First-principles data

An O atom (neighbours Zn at 1.93 Å (which has 4 O), Zn at 1.94 Å (3 O), Zn at 1.98 Å (4 O), In at 2.34 Å (6 O)) in amorphous InGaZnO4 (cooled at 270 K/ps) (defect-free, quenched sample 6, 1 eV broadening, energy scale calibrated to ZnO's measured peak) was studied in r2SCAN with a full core hole (remark: not checked against measurements; a learned potential made the glass), where its peak cross-section of the O K-edge absorption (1st of 5 peaks) equals 1.19 Mb, its peak cross-section of the O K-edge absorption (2nd of 5 peaks) equals 0.85 Mb, its peak cross-section of the O K-edge absorption (3rd of 5 peaks) equals 0.46 Mb, its peak cross-section of the O K-edge absorption (4th of 5 peaks) equals 0.49 Mb and its peak cross-section of the O K-edge absorption (5th of 5 peaks) equals 0.48 Mb.